Calculations on HgCd2MgTe4 (P3m1, trigonal) with MACE-MPA-0+D3(BJ) (machine-learned potential) yield a G_VRH of 11.05 GPa, a Young's modulus (Voigt–Reuss–Hill average) of 30.23 GPa, an elastic stiffness c11 of 54.51 GPa, an elastic stiffness c12 of 34.65 GPa, an elastic stiffness c13 of 25.36 GPa and an elastic stiffness c33 of 63.51 GPa.
With PBEsol, we obtain for Ba2LaFeO6 (Fm-3m) (remark: not the ground state) a G_VRH of 53.93 GPa, a Young's modulus (Voigt–Reuss–Hill average) of 143.1 GPa, an elastic stiffness c11 of 260.5 GPa, an elastic stiffness c12 of 76.39 GPa, an elastic stiffness c44 of 37.13 GPa and a largest local spin magnetic moment μ_spin of 2.377 μ_B.
With PBEsol, we obtain for InAlCuAgTe4 (I-4, tetragonal) a G_VRH of 18.97 GPa, a Young's modulus (Voigt–Reuss–Hill average) of 50.61 GPa, an alloy formation enthalpy from the I-42m parent compounds AgCuAl2Te4 and AgCuIn2Te4 of -2.233 meV per atom, a νH of 0.334, a polycrystalline P-wave velocity of 3.641 km/s and a transverse sound velocity vt of the polycrystalline aggregate of 1.816 km/s.
With SevenNet-0 (machine-learned potential), we obtain for NbMgCa4O6 (C2/m, monoclinic) a G_VRH of 58.38 GPa, a Young's modulus (Voigt–Reuss–Hill average) of 148.8 GPa, a highest Γ-point phonon frequency of the simulation cell of 435.8 1/cm, an alloy formation enthalpy from the C2/m parent compounds Mg5NbO6 and Ca5NbO6 of 23.95 meV per atom, a νH of 0.275 and a polycrystalline P-wave velocity of 6.802 km/s.
With SevenNet-0 (machine-learned potential), we obtain for Ni9Y2Mg (R3m, rhombohedral) a G_VRH of 50.81 GPa, a Young's modulus (Voigt–Reuss–Hill average) of 135.7 GPa, an elastic stiffness c11 of 208.7 GPa, an elastic stiffness c12 of 106.2 GPa, an elastic stiffness c13 of 96.44 GPa and an elastic stiffness c33 of 221.8 GPa.
With r2SCAN, we obtain for CoMn3Si (P2_13, cubic) (remark: doubtful) a G_VRH of 79.09 GPa, a Young's modulus (Voigt–Reuss–Hill average) of 202.7 GPa, an elastic stiffness c11 of 247.2 GPa, an elastic stiffness c12 of 107.9 GPa, an elastic stiffness c44 of 86.08 GPa and a νH of 0.281.
Calculations on HgZn3STe3 (Amm2) with SevenNet-0 (machine-learned potential) yield a G_VRH of 13.81 GPa, a Young's modulus (Voigt–Reuss–Hill average) of 37.41 GPa, a νH of 0.354, a polycrystalline P-wave velocity of 3.243 km/s, a transverse sound velocity vt of the polycrystalline aggregate of 1.541 km/s and a Debye temperature ΘD from the average sound velocity of 168.1 K.
Calculations on Cu6SeS3Cl4 (R3) with MACE-MPA-0 (machine-learned potential) yield a G_VRH of 9.64 GPa, a Young's modulus (Voigt–Reuss–Hill average) of 26.87 GPa, a highest Γ-point phonon frequency of the simulation cell of 336.5 1/cm, an alloy formation enthalpy from the I213 parent compounds Cu3Se2Cl2 and Cu3S2Cl2 of 2.281 meV per atom, a νH of 0.394 and a polycrystalline P-wave velocity of 3.801 km/s.
Calculations on In5NiPd6 (Immm, orthorhombic) with PET-OMat-S (machine-learned potential) yield a G_VRH of 24.10 GPa, a Young's modulus (Voigt–Reuss–Hill average) of 67.51 GPa, a νH of 0.401, a polycrystalline P-wave velocity of 3.777 km/s, a transverse sound velocity vt of the polycrystalline aggregate of 1.537 km/s and a Debye temperature ΘD from the average sound velocity of 200.5 K.
With SevenNet-l3i5 (machine-learned potential), we obtain for ZnSc2O4 spinel a G_VRH of 67.59 GPa, a Young's modulus (Voigt–Reuss–Hill average) of 175.4 GPa, an elastic stiffness c11 of 214.4 GPa, an elastic stiffness c12 of 109.0 GPa, an elastic stiffness c44 of 79.87 GPa and a νH of 0.297.
Calculations on IrPdPtAgO6 (R3) with HSE06 yield a G_VRH of 54.77 GPa, a Young's modulus (Voigt–Reuss–Hill average) of 149.8 GPa, an elastic stiffness c11 of 294.8 GPa, an elastic stiffness c12 of 184.8 GPa, an elastic stiffness c13 of 145.9 GPa and an elastic stiffness c33 of 207.7 GPa.
Calculations on CrNbCN (R3m) with PET-OMat-S (machine-learned potential) yield a G_VRH of 71.11 GPa, a Young's modulus (Voigt–Reuss–Hill average) of 195.2 GPa, an elastic stiffness c11 of 461.1 GPa, an elastic stiffness c12 of 187.4 GPa, an elastic stiffness c13 of 165.6 GPa and an elastic stiffness c33 of 363.3 GPa.
With PET-MAD-S 1.6 (machine-learned potential), we obtain for AlRu4Ti5 (P4/mmm, tetragonal) a G_VRH of 81.47 GPa, a Young's modulus (Voigt–Reuss–Hill average) of 207.4 GPa, an elastic stiffness c11 of 293.0 GPa, an elastic stiffness c12 of 81.12 GPa, an elastic stiffness c13 of 93.20 GPa and an elastic stiffness c33 of 249.7 GPa.
With PET-MAD-S 1.6 (machine-learned potential), we obtain for chalcopyrite ZnGeAs2 (I-42d) a G_VRH of 38.98 GPa, a Young's modulus (Voigt–Reuss–Hill average) of 97.41 GPa, an elastic stiffness c11 of 99.76 GPa, an elastic stiffness c12 of 46.61 GPa, an elastic stiffness c13 of 47.77 GPa and an elastic stiffness c33 of 99.46 GPa.
Calculations on Sn5In3Pd6 (Cm, monoclinic) with PET-OMAD-S (machine-learned potential) yield a G_VRH of 23.58 GPa, a Young's modulus (Voigt–Reuss–Hill average) of 65.47 GPa, a highest Γ-point phonon frequency of the simulation cell of 206.9 1/cm, an alloy formation enthalpy from the C2/m parent compounds Pd3In4 and Pd3Sn4 of -14.71 meV per atom, a νH of 0.389 and a polycrystalline P-wave velocity of 3.773 km/s.
Calculations on barium platinate (BaPtO3) (P6_3mc, hexagonal) with PBEsol yield a G_VRH of 28.26 GPa, a Young's modulus (Voigt–Reuss–Hill average) of 74.76 GPa, an elastic stiffness c11 of 110.3 GPa, an elastic stiffness c12 of 40.05 GPa, an elastic stiffness c13 of 29.90 GPa and an elastic stiffness c33 of 240.9 GPa.
With PBEsol, we obtain for CsRb3Na2As2 (P3m1) a G_VRH of 8.26 GPa, a Young's modulus (Voigt–Reuss–Hill average) of 20.63 GPa, a highest Γ-point phonon frequency of the simulation cell of 148.1 1/cm, an alloy formation enthalpy from the P63/mmc parent compounds Rb2NaAs and Cs2NaAs of 3.126 meV per atom, a νH of 0.248 and a polycrystalline P-wave velocity of 2.705 km/s.
With MACE-MPA-0 (machine-learned potential), we obtain for InCuLa (P-62m, hexagonal) a G_VRH of 26.96 GPa, a Young's modulus (Voigt–Reuss–Hill average) of 69.43 GPa, an elastic stiffness c11 of 90.10 GPa, an elastic stiffness c12 of 28.94 GPa, an elastic stiffness c13 of 46.91 GPa and an elastic stiffness c33 of 65.56 GPa.
With HSE06, we obtain for ZrTa4Nb3N8 (P3m1) a G_VRH of 231.4 GPa, a Young's modulus (Voigt–Reuss–Hill average) of 568.9 GPa, an elastic stiffness c11 of 670.3 GPa, an elastic stiffness c12 of 223.8 GPa, an elastic stiffness c13 of 165.5 GPa and an elastic stiffness c33 of 699.3 GPa.
Calculations on Fe2CoPt7Ni4 (P4mm) with SevenNet-l3i5 (machine-learned potential) yield a G_VRH of 79.04 GPa, a Young's modulus (Voigt–Reuss–Hill average) of 206.9 GPa, an elastic stiffness c11 of 338.2 GPa, an elastic stiffness c12 of 94.10 GPa, an elastic stiffness c13 of 145.7 GPa and an elastic stiffness c33 of 201.7 GPa.
Calculations on Ga2S2Te (I41md) with PET-MAD-S 1.6 (machine-learned potential) yield a G_VRH of 22.77 GPa, a Young's modulus (Voigt–Reuss–Hill average) of 55.05 GPa, an elastic stiffness c11 of 66.17 GPa, an elastic stiffness c12 of 14.41 GPa, an elastic stiffness c13 of 15.44 GPa and an elastic stiffness c33 of 61.06 GPa.
Calculations on Al7Co2Fe2 (C2/m, monoclinic) with PET-OMat-S (machine-learned potential) yield a G_VRH of 69.43 GPa, a Young's modulus (Voigt–Reuss–Hill average) of 176.8 GPa, a νH of 0.273, a polycrystalline P-wave velocity of 6.846 km/s, a transverse sound velocity vt of the polycrystalline aggregate of 3.826 km/s and a Debye temperature ΘD from the average sound velocity of 535.0 K.
Calculations on Al2Sc4Lu2N (I4/mmm, tetragonal) with PET-OMAD-S (machine-learned potential) yield a G_VRH of 47.07 GPa, a Young's modulus (Voigt–Reuss–Hill average) of 116.9 GPa, a highest Γ-point phonon frequency of the simulation cell of 462.3 1/cm, an alloy formation enthalpy from the Fm-3m parent compounds Sc6Al2N and Lu6Al2N of 25.48 meV per atom, a νH of 0.242 and a polycrystalline P-wave velocity of 4.984 km/s.
With MACE-MPA-0 (machine-learned potential), we obtain for Ag4In4Se5S3 (P1) a G_VRH of 12.62 GPa, a Young's modulus (Voigt–Reuss–Hill average) of 34.47 GPa, a highest Γ-point phonon frequency of the simulation cell of 293.3 1/cm, an alloy formation enthalpy from the Pna21 parent compounds AgInS2 and AgInSe2 of 3.021 meV per atom, a νH of 0.366 and a polycrystalline P-wave velocity of 3.398 km/s.